ωB97M-V/SMD//B3LYP-D4 with no outer waters and a literature proton hydration energy gives the aqueous half-reaction [Mn(NH3)6]³⁺ + e⁻ ⇌ [Mn(NH3)6]²⁺ (remark: this method missed its lab check; the method's mean absolute error on like measurements is 0.49 V) a standard reduction potential vs. SHE of 1.22 V. RPBE-D3//r2SCAN+rVV10 predicts that BuNH2 adsorbed on Si0.5Ge0.5(100)-(2×1), with one H on each dimer atom (molecular adsorbate, areal density 0.82 nm⁻²) (remark: not checked against measurements; one random arrangement of the alloy) has an adsorption energy (negative if bound) of -0.38 eV. harmonic transition-state theory on optB88-vdW//rev-vdW-DF2 predicts that the reaction MoBr* + H* → Mo* + HBr* on Si-terminated Mo5Si3(110) (remark: the same calculation in rev-vdW-DF2 missed its lab check on barriers; the saddle is mainly another motion than the bond's breaking) has a log10 of the forward rate constant in site⁻¹ s⁻¹ at 200 °C and unit coverages of -12.5, a log10 of the forward rate constant in site⁻¹ s⁻¹ at 300 °C and unit coverages of -7.8, a log10 of the forward rate constant in site⁻¹ s⁻¹ at 400 °C and unit coverages of -4.4 and a log10 of the backward rate constant in site⁻¹ s⁻¹ at 300 °C and unit coverages of 12.5. LAK + Boltzmann transport with a constant mean free path gives Ga₇Pt₃ (space group Im-3m, #229) (r²SCAN geometry) (remark: the same calculation in r2SCAN missed its lab check; the mean Hall coefficient's sign depends on the scattering that is assumed) a Hall carrier density at 295 K from the absolute value of the average Hall coefficient of 2.34 ×10²² cm⁻³ and a μ_Hall/ℓ (T = 295 K, MFP ℓ in nm) of 1.49 cm²/(V s). ωB97X-D3(BJ) predicts that gaseous Ru(NMe2)⁺ (quintet, cation of: (dimethylamido)ruthenium) (remark: a ground state's spin is unsure) has an energy of zero-point vibrations of 2.194 eV. ωB97M-V//PBE0-D3(BJ) gives the gas-phase reaction GaMe2(O2CH) → GaHMe2 + CO2 (remark: not checked against measurements) a single-step enthalpy barrier at 298 K of 152.9 kJ/mol, a one-step Gibbs energy of the transition state relative to the reactants at 298 K and 1 bar of 150 kJ/mol, a one-step Gibbs energy of the transition state relative to the reactants at 500 K and 1 bar of 149 kJ/mol and a one-step Gibbs energy of the transition state relative to the reactants at 700 K and 1 bar of 148 kJ/mol. DFT-HSE06 gives Nb2Se3 (space group P21/m) (r2SCAN structure, axes b < a < c) a mean Fermi velocity vF of 3.72 ×10⁵ m/s. rev-vdW-DF2 predicts that the COH* → OH* + C* reaction on aluminum-terminated θ-CuAl₂(001) (remark: not checked against measurements) has a ΔE_rxn (species adsorbed separately) of -1.59 eV.